Q: What does LC-ωPBE-D3(BJ)/SMD//B3LYP-D4 give for the aqueous oxidation of the Ge-Ge bond of GeH(GeH3)2-GeH3 (a cluster model of germanium) by peracetic acid with HF (3 further explicit waters, etchant at 1 mol/L, its parts already together, one-step oxidation) (remark: this method missed its lab check)?
A: The ΔG of the reactant complex vs. separated reactants (25 °C) is 9.9 kJ/mol, the transition-state Gibbs free energy relative to separated reactants, formation of 2 Ge-O bonds with Ge-Ge and O-O cleavage and H transfer at 25 °C is 169.0 kJ/mol and the relative Gibbs energy of the post-reaction complex (25 °C, separated reactants as zero) is -334.5 kJ/mol.

Task: estimate the r2SCAN+rVV10 result for a C atom (bonded to 3 H and C) of intact adsorbed Pt(MeCp)Me3 on adsorbate-free β-Si3N4(0001) (adsorbed at an areal density of 0.67/nm²) (remark: the surface is metastable, as it has a lower form; partly dissociated, with a bond stretched by over 18%; at best metastable, as a reacted form is lower).
Answer: bond length d(C-H) 1.09 Å, C-C bond distance 1.49 Å and height above the topmost non-hydrogen atom of the adsorbate-free surface 5.0 Å

Task: estimate the r2SCAN+rVV10 result for a wurtzite-phase Al0.67Sc0.33N (0001) layer between two grounded Ru (0001) contacts (8 cation planes thick, ordered alloy with zigzag chains of the rarer cation, hcp Ru strained to fit the film, abrupt single-domain model, with 1/3 N removed for each outermost cation at its top interface, polarized away from the top interface) (remark: not checked against measurements).
Answer: zero-field OOP polarization of the mid-film geometry (layered-hexagonal ref.) 109.2 μC cm⁻², electric flux density D at mid-thickness of the film 110.4 μC cm⁻², out-of-plane strain ε33 at the film's midplane (reference: bulk at the same in-plane lattice) 0.5 % and mean bulk cation–anion polar displacement along the out-of-plane direction 0.50 Å

Q: What does r2SCAN+rVV10 give for the band of the bend of CH bonded to two C (mixed with the bend of CH bonded to two C and Ru; one mode per cell) at the reacting site before the step C5H5* + H* → CpH (earlier: CpH dissociates at a bond to H) on clean (0001) surface of ruthenium (cell area 1.0 nm²)?
A: The relative contribution of the named vibration to the band is 57 %.

Q: What does DD-r2SCAN give for Al on Zn's site in zinc-blende ZnSe (F-43m) (in its lowest form at each charge) (remark: not checked against measurements)?
A: The triply degenerate eigenvalue of the elastic dipole tensor (q = +1, EF = Ev, > 0 for dilatation of the crystal) is 1.5 eV.

Q: What does PBEsol on r2SCAN+rVV10 geometries give for a short-circuited Ru(0001)/Hf0.5Zr0.5O2(111)/Ru(0001) capacitor with a polar Pca2_1 film (6 cation planes thick, ordered alloy, hcp Ru strained to fit the film, abrupt single-domain model, polarization counted from cubic fluorite, with Zn in place of all the outermost cations and 1 O removed for each outermost cation at its top interface, polarized toward the top interface) (remark: the same calculation in HSE06 missed its lab check)?
A: The electron barrier Φe at the interface with negative bound polarization charge is 1.59 eV, the n-type SBH (polarization into the interface) is 2.30 eV, the hole barrier Φh at the interface with negative bound polarization charge is 2.42 eV and the p-type SBH (polarization into the interface) is 1.72 eV.

Q: What does r2SCAN give for a-InGaZnO4 (cooled at 270 K/ps) with interstitial O (charge -2, as an oxide ion, with O bonded to Ga at 1.85 Å, Ga at 1.94 Å, Ga at 1.94 Å) (remark: a learned potential made the glass)?
A: The largest harmonic vibrational wavenumber with only the defect atoms free to move is 685 cm^-1 and the AIM charge q(O) of that atom is -1.33 e.

Q: What does HSE06 give for a Si vacancy with added 4 H near the interface of HfO2 on Si(001) (3.1 Å into the Si from interface 1, the upper (001) face of Si against HfO2) (remark: one site in one model; includes a wider rearrangement of the stack; the carrier is trapped on other atoms nearby; its depth differs with its charge; not checked against measurements)?
A: The E_bind(4 H) referenced to free atoms, positive for binding, q = +1 for both initial and final states is 11.24 eV.

Task: estimate the HSE06 on r2SCAN geometries result for an O atom (bonded to 4 In at 2.14 to 2.32 Å) in In2O3 with an amorphous structure (defect-free, melt-quenched sample 5) (remark: such values missed their lab check; a learned potential made the glass).
Answer: ¹⁷O NMR quadrupolar coupling parameter C_Q -2.65 MHz

Task: estimate the HSE06 result for Be(C) in 4H-SiC (4H polytype, charge +1, spin 3/2, on the quasi-cubic site of C, about C3v symmetry, nucleus: Si with 3 C at 1.85 Å and 1 Be at 2.11 Å, 2.11 Å from the atom with the most spin) (remark: this charge is never the stable one; the isotropic part lacks core polarization).
Answer: smallest-magnitude principal value of the ²⁹Si hyperfine tensor -8.06 MHz, ²⁹Si principal hyperfine coupling constant (intermediate in magnitude) -8.06 MHz and largest-magnitude principal value of the ²⁹Si hyperfine tensor -48.6 MHz

Q: What does r2SCAN+rVV10 give for Zr adatom on a free-standing 1T-HfSe2 monolayer with a nearest-neighbour Se divacancy across the layer, one vacancy in the top and one in the bottom face (transition state for permeation through the layer)?
A: The absolute out-of-plane displacement from the sheet mid-plane is 1.18 Å, the Bader charge of Zr is 0.83 e, the closest Zr–Se distance is 2.82 Å, the closest Zr–Hf distance is 2.82 Å and the structural deformation energy of the sheet is 1.00 eV.

Task: estimate the r2SCAN on r2SCAN+rVV10 geometries result for a Cl atom (in Cl2HSi; bonded to Si) of reacted SiHCl3 (split into Cl2HSi (on Ga and O) and Cl (on Ga)) on adsorbate-free β-Ga2O3(010) (adsorbed at an areal density of 0.73/nm²) (remark: the surface is metastable, as it has a lower form; other products may be lower).
Answer: Cl Bader charge (ground state) -0.72 e, final-state Bader charge of Cl, including the core-hole charge 0.04 e and Bader electron gain ΔN of the adsorbate in response to core ionization (overestimates the transferred charge) 0.16